[r²SCAN+U] Y7ScMo8F48 (R-3): cell volume per atom = 17.2 Å^3/atom
[r2SCAN] Hf2N (P-3m1): cell volume per atom = 15.5 Å^3/atom
[r2SCAN] CoTa2Si2 (C2/m, No. 12): Wulff shape elongation = 1.05, Wulff shape flatness = 1.08, proportion of the equilibrium particle surface occupied by the dominant facet type = 20 %, Wulff-averaged surface energy = 2.425 J m-2, 5 nm particle formation energy = -0.333 eV per atom, ECS sphericity = 0.95
[r²SCAN+D4] TiZrSe4 (001) (P2/m, No. 10): ionization potential = 5.63 eV
[r2SCAN] Al2BiSe4 (P4/nnc, No. 126): bulk modulus = 23 GPa
[r2SCAN] Hf3Y5N8 (01-12) (R-3m, No. 166) (remark: on the Y3HfN4 side of (01−12), next to N and Y): Ea(H2* dissociation, r2SCAN) = 0.36 eV, energy barrier for dissociating gaseous H2 on the surface (r²SCAN) = 0.253 eV, final-state energy for H2 dissociation onto adjacent sites (r2SCAN) = -0.10 eV, r2SCAN saddle-point energy for H2 dissociation = 0.25 eV
[r2SCAN] Pd5MnSi (P4/mmm, No. 123) (remark: the magnetic order is undecided): magnetic moment per atom = 0.61 μ_B/atom
[r²SCANh] YCu8Ga7O16 (C2/m), no spin: E_f = -1.64 eV per atom
[r²SCAN+rVV10] MoTa4S10 (Cmcm, No. 63) (remark: the magnetic order is undecided): magnetic moment per atom = 0.00 μ_B/atom
[r2SCAN] vanadium aluminium carbide MAX phase (10-11) (P63/mmc, No. 194): surface formation energy = 2.53 J m-2
[r²SCAN+D4] VTe2I2 (C2/m), (001) surface: ionization potential = 5.34 eV
[HSE06] AgAs2 (P21/c, No. 14): theoretical band-gap energy = 0.95 eV
[r2SCAN] Co3InN (Pm-3m): bulk modulus = 215 GPa
[r2SCAN] HfTm3N4 (201) (Cmmm, No. 65): work function φ = 1.82 eV
[r²SCAN+rVV10] In4SbS3 (I4/mmm, No. 139): cell volume per atom = 23.4 Å^3/atom
[r²SCAN+rVV10] SrNa6Br8 (Fm-3m, No. 225): modulus of elasticity in shear = 12 GPa, Young's modulus = 30 GPa